Computed values

Formula, Case, Theory, Remark, Result
"Ca:ZrO₂, monoclinic P21/c, with Ca on 3.12% of cation sites, compensating V_O on 1.56% and uncompensated V_O on 3.12% of O sites", "stress-free, one quasi-random Zr31CaO61 cell", r²SCAN+rVV10, -, mean bond length of Ca 2.288 Å; mean bond length of Zr 2.139 Å
perovskite (BaTiO₃)_8 containing 2 Ba-site Ca and 2 Ti-site Zr, "one quasi-random cell, stress-free, space group Cm", r²SCAN+rVV10, not checked against measurements; its symmetry isn't settled, mean bond length of Ca 2.561 Å; shortest bond of Ca 2.398 Å; effective coordination number of Ca 7.1; largest displacement of Ca from its ideal site 0.54 Å; mean bond length of Ba 2.860 Å; shortest bond of Ba 2.780 Å